Calculations on PbAg₂SnS₄ (space group Imma) with vdW-DF-C09 (remark: doubtful: it includes the strain energy of another functional's geometry) yield an E − E(I222, form 1) of -45.41 meV/atom.